## sublimation 1/2 Zr2(thd)2(OiPr)6(s) → ZrC20H40O5(g), molecular crystal, space group P-1, 1 formula unit per primitive cell, an ordered model of a disordered crystal
r²SCAN-D4//rev-vdW-DF2 results
remark: the same calculation in rev-vdW-DF2 missed its lab check on differences between like compounds
static-lattice sublimation energy: 180.0 kJ mol⁻¹
molar sublimation enthalpy Δ_subH_m(298 K): 175.8 kJ mol⁻¹

## solid Ru(C9H12)(C6H10)(CO) (C9H12 has SMILES C1=CC2CC=CC(C1)C2, C6H10 has SMILES C=C(C)C(=C)C), molecular crystal, space group P-1, 2 formula units per primitive cell
PBE0-D4//rev-vdW-DF2 results
remark: the same calculation in rev-vdW-DF2 missed its lab check on differences between like compounds
static-lattice sublimation energy: 93.4 kJ mol⁻¹
estimated sublimation enthalpy ΔH_sub at 298 K (static ΔE_sub − 2RT): 88.5 kJ mol⁻¹
ΔE_disp (D4 part of the static sublimation energy): 109.0 kJ mol⁻¹

## sublimation Al2(C2H7N2)2(Me)4(s) → Al2(C2H7N2)2(Me)4(g) (C2H7N2 has SMILES CN(C)[NH-]), molecular crystal, space group P-1, 1 formula unit per primitive cell, hypothetical packing copied from the Ga analogue
r²SCAN+rVV10//rev-vdW-DF2 results
remark: the same calculation in rev-vdW-DF2 missed its lab check on differences between like compounds
static-lattice sublimation energy: 109.6 kJ mol⁻¹
molar sublimation enthalpy Δ_subH_m(298 K): 103.9 kJ mol⁻¹

## solid Ti(C14H18)(Me)2 (C14H18 has SMILES CC1=C(C)C2=C(C)C(C)=C(C)C2=C1C), molecular crystal, space group P21/c, 4 formula units per primitive cell
r²SCAN-D4//rev-vdW-DF2 results
remark: the same calculation in rev-vdW-DF2 missed its lab check on differences between like compounds
static-lattice sublimation energy: 94.2 kJ mol⁻¹
estimated sublimation enthalpy ΔH_sub at 298 K (static ΔE_sub − 2RT): 89.2 kJ mol⁻¹
ΔE_disp (D4 part of the static sublimation energy): 60.4 kJ mol⁻¹

## sublimation 1/2 Ga2(NEt2)2(tBu)2H2(s) → GaC8H20N(g), molecular crystal, space group P21/c, 2 formula units per primitive cell
r²SCAN+rVV10//rev-vdW-DF2 results
remark: the same calculation in rev-vdW-DF2 missed its lab check on differences between like compounds
static-lattice sublimation energy: 161.8 kJ mol⁻¹
estimated sublimation enthalpy ΔH_sub at 298 K (static ΔE_sub − 2RT): 156.9 kJ mol⁻¹

## solid Mo(dmamp)2(NtBu)2, molecular crystal, space group P-1, 2 formula units per primitive cell, hypothetical packing copied from the W analogue
r²SCAN+rVV10//rev-vdW-DF2 results
remark: the same calculation in rev-vdW-DF2 missed its lab check on differences between like compounds
static-lattice sublimation energy: 134.3 kJ mol⁻¹
estimated sublimation enthalpy ΔH_sub at 298 K (static ΔE_sub − 2RT): 129.3 kJ mol⁻¹

## solid Ru(C11H17)(C7H5F6) (C11H17 has SMILES CCc1c(C)c(C)[c-](C)c1C, C7H5F6 has SMILES C=C(C=C([CH2-])C(F)(F)F)C(F)(F)F), molecular crystal, space group P21, 2 formula units per primitive cell
PBE0-D4//rev-vdW-DF2 results
remark: the same calculation in rev-vdW-DF2 missed its lab check on differences between like compounds
static-lattice sublimation energy: 87.1 kJ mol⁻¹
estimated sublimation enthalpy ΔH_sub at 298 K (static ΔE_sub − 2RT): 82.2 kJ mol⁻¹
ΔE_disp (D4 part of the static sublimation energy): 108.5 kJ mol⁻¹

## solid Ru(C9H15O2)3 (C9H15O2 has SMILES CCCCC(C(C)=O)=C(C)[O-]), molecular crystal, space group P-1, 2 formula units per primitive cell, hypothetical packing copied from the Co analogue
r²SCAN+rVV10//rev-vdW-DF2 results
remark: the same calculation in rev-vdW-DF2 missed its lab check on differences between like compounds
static-lattice sublimation energy: 212.1 kJ mol⁻¹
estimated sublimation enthalpy ΔH_sub at 298 K (static ΔE_sub − 2RT): 207.1 kJ mol⁻¹

## solid Zr(C8H16NO)4 (C8H16NO has SMILES CC(C)N=C([O-])C(C)(C)C), molecular crystal, space group Cc, 2 formula units per primitive cell
PBE0-D4//rev-vdW-DF2 results
remark: the same calculation in rev-vdW-DF2 missed its lab check on differences between like compounds
static-lattice sublimation energy: 127.7 kJ mol⁻¹
molar sublimation enthalpy Δ_subH_m(298 K): 124.3 kJ mol⁻¹
ΔE_disp (D4 part of the static sublimation energy): 157.6 kJ mol⁻¹

## solid C12H28O4Si (SMILES CC(C)O[Si](OC(C)C)(OC(C)C)OC(C)C), molecular crystal, space group I41/a, 2 formula units per primitive cell
r²SCAN+rVV10//rev-vdW-DF2 results
remark: the same calculation in rev-vdW-DF2 missed its lab check on differences between like compounds
static-lattice sublimation energy: 110.1 kJ mol⁻¹
molar sublimation enthalpy Δ_subH_m(298 K): 105.6 kJ mol⁻¹

## solid Ir(C15H23Si2)(cod) (C15H23Si2 has SMILES C[Si](C)(C)c1cc([Si](C)(C)C)[c-]2ccccc12), molecular crystal, space group P21/c, 4 formula units per primitive cell, hypothetical packing copied from the Co analogue
r²SCAN-D4//rev-vdW-DF2 results
remark: the same calculation in rev-vdW-DF2 missed its lab check on differences between like compounds
static-lattice sublimation energy: 123.5 kJ mol⁻¹
estimated sublimation enthalpy ΔH_sub at 298 K (static ΔE_sub − 2RT): 118.5 kJ mol⁻¹
ΔE_disp (D4 part of the static sublimation energy): 94.4 kJ mol⁻¹

## solid Si8H8O12 (SMILES O1[SiH]2O[SiH]3O[SiH]4O[SiH]1O[SiH]1O[SiH](O2)O[SiH](O3)O[SiH](O4)O1), molecular crystal, space group R-3, 1 formula unit per primitive cell
rev-vdW-DF2 results
remark: this method missed its lab check on differences between like compounds; this functional's sublimation energies depend on the pseudopotentials
static-lattice sublimation energy: 116.9 kJ mol⁻¹
molar sublimation enthalpy Δ_subH_m(298 K): 111.5 kJ mol⁻¹
negative of the intermolecular contribution to the lattice energy (−U_inter): 117.5 kJ mol⁻¹
molecular relaxation energy (gas-phase minimum minus isolated molecule at its crystal geometry): -0.6 kJ mol⁻¹